Calculated properties

the ClNa(001) surface (11.2 Å slab) was studied in DFT (LDA), where its electron affinity (EA) equals 1.37 eV. Measurements on ClNa (rock salt, Fm-3m) find an electron affinity of 0.5 eV (single crystal, from lowering of Na work function at Na colloids in ClNa, photoconductivity versus photoemission threshold).
A 2D sheet of S3Sb2 (space group #12) (thickness of 3 layers) was studied in PBE+D3(BJ), where its electron affinity (EA) equals 4.87 eV.
The (10-10) surface of 4H-SiC (space group P63mc) (8.0 Å film, hydrogen-capped) was studied in hybrid DFT (HSE06), where its electron affinity (EA) equals 1.89 eV.
A thin (101)-oriented layer of O2Zr (about 15 Å thick, with sulfur in place of the outermost oxygen) was studied in DFT-PBEsol, where its electron affinity (EA) equals 4.96 eV.
Within rev-vdW-DF2, a 2D sheet of OSZr (space group #156) (1-layer) (remark: doubtful) is found to have an electron affinity (EA) of 3.20 eV.
Within DFT-PBE, Bi substituting for Pt in a sheet of PtTe2 (1-in-12 replacement) is found to have an electron affinity (EA) of 4.73 eV.
the β-NOTa(001) surface (space group #14) (5.1 Å slab) was studied in HSE06@PBE, where its electron affinity (EA) equals 4.06 eV.
Within PBE+D3(BJ), the ordered Cd0.5Zn0.5O(11-20) surface (space group #156) (5.2 Å slab) is found to have an electron affinity (EA) of 4.70 eV.
the hexagonal diamond Si(0001) surface (hydrogen-terminated film, 15.9 Å thick) was studied in DFT-PBE, where its electron affinity (EA) equals 3.85 eV.
Within DFT-PBE, the ordered Ga0.75Al0.25N(010) surface (space group #8) (8.0 Å slab) is found to have an electron affinity (EA) of 3.93 eV.
Within DFT (r2SCAN), a sheet of In4Te2SeS is found to have an electron affinity (EA) of 4.17 eV.
A 2D sheet of BiInSb2Te6 (space group #8) (thickness of 2 layers) was studied in DFT (LDA) (remark: doubtful), where its electron affinity (EA) equals 4.59 eV.
The (10-10) surface of NaBaP (space group P-62m) (6.8 Å film) was studied in DFT-PBEsol, where its electron affinity (EA) equals 2.09 eV.
Within DFT-PBEsol, the AlO4Ta(100) surface (space group #12) (11.6 Å slab) is found to have an electron affinity (EA) of 3.76 eV.
Within HSEsol, the baddeleyite-type O2Ti(100) surface (4.7 Å slab) is found to have an electron affinity (EA) of 4.92 eV. As measured, O2Ti (phase not stated) has an electron affinity of 4.1 eV.
Within DFT-PBEsol, a neutral Te vacancy in a sheet of Sb2SeTe2 (35 atoms/cell) (remark: doubtful) is found to have an electron affinity (EA) of 4.25 eV.